gas-phase dissociative ionization e⁻ + InCl2(NHtBu) → InCl2⁺ + NHtBu + 2 e⁻ by ωB97M-V//ωB97X-D3(BJ) (remark: not checked against measurements) -> thermochemical threshold energy at 0 K 10.84 eV
Br-loss channel forming NH⁻ in DEA to gaseous NHBr by PBE0-D3(BJ)//ωB97X-D3(BJ) (remark: not checked against measurements) -> thermochemical threshold energy at 0 K 2.01 eV
the gas-phase dissociative electron attachment e⁻ + ReO2(OH) → ReO(OH)⁻ + O by r²SCAN-D4//ωB97X-D3(BJ) (remark: not checked against measurements) -> thermochemical threshold energy at 0 K 5.61 eV
gas-phase dissociative ionization e⁻ + MoOCl(OMe) → MoOCl⁺ + OCH3 + 2 e⁻ by B2GP-PLYP-D3(BJ)//ωB97X-D3(BJ) (remark: not checked against measurements) -> thermochemical threshold energy at 0 K 12.42 eV
gas-phase dissociative ionization e⁻ + GeCp(OH) → Ge(OH) + Cp⁺ + 2 e⁻ by PBE0-D3(BJ)//ωB97X-D3(BJ) (remark: not checked against measurements) -> thermochemical threshold energy at 0 K 11.06 eV
gas-phase dissociative ionization e⁻ + GaMePh → GaPh + CH3⁺ + 2 e⁻ by B2GP-PLYP-D3(BJ)//ωB97X-D3(BJ) (remark: not checked against measurements) -> thermochemical threshold energy at 0 K 11.13 eV
the gas-phase dissociative ionization e⁻ + Mo(CO)4(NH3) → Mo(CO)3(NH3)⁺ + CO + 2 e⁻ by r²SCAN-D4//ωB97X-D3(BJ) (remark: not checked against measurements) -> thermochemical threshold energy at 0 K 9.10 eV
electron-attachment-induced dissociation of vapor-phase CF₃CH=CHCF₃ into CF₃CHCCF₃⁻ and neutral H, parent molecule: (E)-1,1,1,4,4,4-hexafluoro-2-butene by PBE0-D3(BJ)//ωB97X-D3(BJ) (remark: not checked against measurements) -> thermochemical threshold energy at 0 K 2.15 eV
the gas-phase dissociative ionization e⁻ + AgCl(PH3) → AgCl + PH3⁺ + 2 e⁻ by PBE0-D3(BJ)//ωB97X-D3(BJ) (remark: not checked against measurements) -> thermochemical threshold energy at 0 K 11.09 eV
gas-phase dissociative electron attachment e⁻ + TaMe → Ta⁻ + CH3 by B2GP-PLYP-D3(BJ)//ωB97X-D3(BJ) (remark: not checked against measurements; an atom's spin-orbit lowering may be too small) -> thermochemical threshold energy at 0 K 2.68 eV
Cl-loss channel forming Hf(OH)₃⁻ in DEA to gaseous HfCl(OH)₃ by CCSD(T)//ωB97X-D3(BJ) (remark: not checked against measurements) -> thermochemical threshold energy at 0 K 4.80 eV
O-loss channel forming CH₂⁻ in DEA to gaseous HCHO by ωB97M-V//ωB97X-D3(BJ) (remark: not checked against measurements) -> thermochemical threshold energy at 0 K 7.05 eV
gas-phase dissociative ionization e⁻ + InCl2(OtBu) → InCl2⁺ + OtBu + 2 e⁻ by PBE0-D3(BJ)//ωB97X-D3(BJ) (remark: not checked against measurements) -> thermochemical threshold energy at 0 K 10.99 eV
the gas-phase dissociative electron attachment e⁻ + Si(OH)3(OMe) → Si(OH)3⁻ + OCH3 by PBE0-D3(BJ)//ωB97X-D3(BJ) (remark: not checked against measurements) -> thermochemical threshold energy at 0 K 3.80 eV
the gas-phase dissociative ionization e⁻ + ZrCpCl2 → ZrCpCl⁺ + Cl + 2 e⁻ by B2GP-PLYP-D3(BJ)//ωB97X-D3(BJ) (remark: not checked against measurements) -> thermochemical threshold energy at 0 K 11.48 eV
the gas-phase dissociative electron attachment e⁻ + ClNO2 → NO2 + Cl⁻ by ωB97M-V//ωB97X-D3(BJ) (remark: not checked against measurements) -> thermochemical threshold energy at 0 K -2.13 eV
the gas-phase ion-pair formation e⁻ + CpH → C5H5⁺ (SMILES [C]1=CCC=C1) + H⁻ + e⁻, parent molecule: cyclopentadiene by B2GP-PLYP-D3(BJ)//ωB97X-D3(BJ) (remark: not checked against measurements) -> thermochemical threshold energy at 0 K 12.47 eV
dissociative electron attachment to gas-phase WCl₃(NH₂) yielding Cl⁻ and WCl₂(NH₂) by PBE0-D3(BJ)//ωB97X-D3(BJ) (remark: not checked against measurements) -> thermochemical threshold energy at 0 K 0.24 eV
gas-phase ion-pair formation e⁻ + BMe2(SiCl3) → BMe(SiCl3)⁺ + CH3⁻ + e⁻ by B2GP-PLYP-D3(BJ)//ωB97X-D3(BJ) (remark: not checked against measurements) -> thermochemical threshold energy at 0 K 11.27 eV
gas-phase ion-pair formation e⁻ + GeH2Me → GeH2⁺ (as loosely held pieces) + CH3⁻ + e⁻ by PBE0-D3(BJ)//ωB97X-D3(BJ) (remark: not checked against measurements) -> thermochemical threshold energy at 0 K 11.10 eV
gas-phase Ir(OAc)₂⁺ production via e⁻ + Ir(OAc)₃ → Ir(OAc)₂⁺ + OAc + 2e⁻ by r²SCAN-D4//ωB97X-D3(BJ) (remark: not checked against measurements) -> thermochemical threshold energy at 0 K 10.97 eV
H-loss channel forming CS⁻ in DEA to gaseous HCS by PBE0-D3(BJ)//ωB97X-D3(BJ) (remark: not checked against measurements) -> thermochemical threshold energy at 0 K 2.09 eV
formation of neutral F and a weakly bound [GaF₂(thf)]⁻ fragment cluster by DEA to GaF₃(thf) in the gas phase, thf: tetrahydrofuran by PBE0-D3(BJ)//ωB97X-D3(BJ) (remark: not checked against measurements) -> thermochemical threshold energy at 0 K 3.13 eV
dissociative electron attachment to gas-phase CF₃CH₂OCF₂CHF₂ yielding F⁻ and CHF₂CFOCH₂CF₃, parent molecule: 1,1,2,2-tetrafluoroethyl 2,2,2-trifluoroethyl ether by B2GP-PLYP-D3(BJ)//ωB97X-D3(BJ) (remark: not checked against measurements) -> thermochemical threshold energy at 0 K 1.77 eV
gas-phase dissociative electron attachment e⁻ + Se(SMe)2 → Se(SMe)⁻ + SMe by PBE0-D3(BJ)//ωB97X-D3(BJ) (remark: not checked against measurements) -> thermochemical threshold energy at 0 K 0.39 eV
gas-phase dissociative ionization e⁻ + SnCp → Sn⁺ + Cp + 2 e⁻ by CCSD(T)//ωB97X-D3(BJ) (remark: not checked against measurements) -> thermochemical threshold energy at 0 K 9.52 eV
Zr(NH₂)₂⁻ formation through loss of neutral NH₂ in DEA to gaseous Zr(NH₂)₃ by B2GP-PLYP-D3(BJ)//ωB97X-D3(BJ) (remark: not checked against measurements; spin-contaminated) -> thermochemical threshold energy at 0 K 4.05 eV
electron-induced dipolar dissociation of gaseous NHBr into H⁻ and NBr⁺ by r²SCAN-D4//ωB97X-D3(BJ) (remark: not checked against measurements) -> thermochemical threshold energy at 0 K 13.24 eV
process YOF(g) + e⁻ → YF(g) + O⁺(g) + 2e⁻ by CCSD(T)//ωB97X-D3(BJ) (remark: not checked against measurements) -> thermochemical threshold energy at 0 K 19.53 eV
process Si(GeH₃)F₃(g) + e⁻ → Si(GeH₃)F₂(g) + F⁺(g) + 2e⁻ by PBE0-D3(BJ)//ωB97X-D3(BJ) (remark: not checked against measurements) -> thermochemical threshold energy at 0 K 23.97 eV
the gas-phase dissociative ionization e⁻ + Htriaz → (CH3)2CHNHNNC(CH3)2 + H⁺ + 2 e⁻, parent molecule: 1,3-diisopropyltriazene by r²SCAN-D4//ωB97X-D3(BJ) -> thermochemical threshold energy at 0 K 16.63 eV
gas-phase dissociative ionization e⁻ + VCl3(NMe2) → VCl2(NMe2) + Cl⁺ + 2 e⁻ by PBE0-D3(BJ)//ωB97X-D3(BJ) (remark: not checked against measurements) -> thermochemical threshold energy at 0 K 16.40 eV